C40 VSi2 (P6422), (11-21) surface; r2SCAN meta-GGA (remark: on (11−21), O next to V, H to Si and V); energy barrier for H2O dissociation from the molecularly adsorbed state (r²SCAN) 0.82 eV; r2SCAN dissociative adsorption energy of H2O (adjacent fragments) -1.21 eV; H2O dissociation TS energy (r2SCAN) -0.078 eV
CuN32Si15 (R-3); r2SCAN meta-GGA (remark: the magnetic order is undecided); net magnetization 0.0 μB per atom
NaCaPt2Ge (C2); r2SCAN meta-GGA; net magnetization 0.0 μB per atom
B4GdMo (Pbam), (1 1 0) face; r2SCAN meta-GGA; surface energy σ 2.6 J m⁻²
N3Ti4Zn (P6_3/mmc); HSE06 hybrid DFT; theoretical electronic band gap 0.0 eV
Ca5Ge3O11 (P-1); HSE06 hybrid DFT; theoretical electronic band gap 5.2 eV
manganese orthotellurate (Mn3TeO6) (R-3); HSE06 hybrid DFT; net magnetization 0.0 μB per atom
TaNb15B16 (Cmm2); r2SCAN meta-GGA; heat of formation -0.9 eV/atom
Ca2GaO5Sc (Ima2); DD-RSH-CAM with spin-orbit coupling; theoretical minimum direct energy gap less the fundamental gap with the dielectric-dependent range-separated hybrid DD-RSH-CAM 0.00 eV
Mg2S3Zn (Cmc2_1); r²SCAN+rVV10, without spin-orbit coupling, over all directions; conduction-band effective mass 0.26 m_0
Bi2O5Ti (Pnma); r2SCAN meta-GGA; E_ST(h⁺) 0.93 eV; self-trapped hole level depth 1.38 eV; O-site self-trapped hole (STH) level above the valence band edge 0.00 eV
Hg2Sn2SbP3 (C2); r²SCAN+rVV10; ρ_calc 6.51 g/cm^3; energy relative to competing phases 71 meV atom⁻¹; cohesive energy E_c 2.70 eV/atom; N(E_F) 0.00 per eV per atom
KGd(CO3)F2 (Fddd); HSE06 hybrid DFT; theoretical electronic band gap 6.8 eV
MgMnO3 ilmenite; r²SCAN+U; average volume per atom 10 Å^3/atom
O7Si2SrTi (P2_1/c); HSE06 hybrid DFT; theoretical electronic band gap 4.9 eV
Fe4MnTi (P-3m1); r2SCAN meta-GGA; modulus of rigidity 56 GPa; elastic modulus 145 GPa
MgB2C2 (Pmmn); HSE06 hybrid DFT; theoretical electronic band gap 1.2 eV
La5O12Sn2 (C2/m); r2SCAN meta-GGA; modulus of rigidity 50 GPa; elastic modulus 134 GPa
Ta6Al7 (R-3m); r2SCAN meta-GGA; degree of current spin polarization (negative when minority-spin dominated) 0.00 %; ω_p,min over all directions 3.20 eV; maximum plasma frequency over all directions 3.84 eV; ρλ figure of merit 14.1 10⁻¹⁶ Ω m²; resistivity–mean free path product along the most favorable axis 12.9 10⁻¹⁶ Ω m²; ρλ along the worst axis 17.2 10⁻¹⁶ Ω m²
Ir4Al13 (C2/m); r2SCAN meta-GGA; minimum site-exchange energy of two unlike atoms 0.91 eV
S2Sn3Te (P-3m1); rev-vdW-DF2; theoretical electronic band gap 0.0 eV
Cu2MoO4 (Fddd), substitutional zirconium impurity at the molybdenum site; r²SCAN, against HSE06's band edges; ionisation energy of the defect's deepest level with respect to the closer band edge 1.19 eV
GePtS (Pca2_1); r2SCAN meta-GGA; ρ_calc 9.69 g/cm^3; energy relative to competing phases -214 meV atom⁻¹; cohesive energy E_c 4.83 eV/atom
CrK3MnO8 (R3m), (0001) face, no spin; r2SCAN meta-GGA (remark: may be polar); surface energy σ 0.3 J m⁻²